DFT results

PBEsol run on GeSiW (Cm) finished: heat of formation = -0.2 eV/atom
LDA run on BiSbSeTe2 (C2/m), 2D slab, layer number N = 1 finished: heat of formation = -0.2 eV/atom
PBE+D3(BJ) run on La3Pb7 (Cmmm) (remark: doubtful: it includes the strain energy of another functional's geometry) finished: heat of formation = -0.5 eV/atom
PBE run on hexagonal chromium disilicide finished: heat of formation = -0.4 eV/atom [experimental value: formation enthalpy -77.4 kJ/mol, or -0.2674 eV/atom (298.15 K)]
PBEsol run on Pb2SSe (R-3m) finished: heat of formation = -0.6 eV/atom
SevenNet-l3i5+D3(BJ) (machine-learned potential) run on SSeW (Pm), 2D slab, layer number N = 1 finished: heat of formation = -0.7 eV/atom
PBE run on O4Pt4S3Se (P3m1) (remark: doubtful: it includes the strain energy of another functional's geometry) finished: heat of formation = -0.3 eV/atom
MACE-MPA-0 (machine-learned potential) run on IrO4Rh (Cmmm) finished: heat of formation = -1.0 eV/atom
PET-OMat-S (machine-learned potential) run on S4Se2Sn3Te2Ti (Cm) finished: heat of formation = -0.5 eV/atom
BLYP run on PdSi2Ti (P21/m) (remark: doubtful: it includes the strain energy of another functional's geometry) finished: heat of formation = -0.3 eV/atom
PBEsol run on O4TiW (Cmmm) finished: heat of formation = -2.5 eV/atom
r²SCAN run on AlIn7P3As2Sb3 (Pm) finished: heat of formation = -0.3 eV/atom